DFT results

According to optB88-vdW, InAl3C3 (space group #187) has a density of states within about 0.4 eV of the Fermi level of 0.246 states/eV per atom.
At the GGA-PBEsol level, neutral N_i in ordered Hf0.5Zr0.5N (space group #164) (32-site supercell) shows a density of states within about 0.4 eV of the Fermi level of 0.252 states/eV per atom.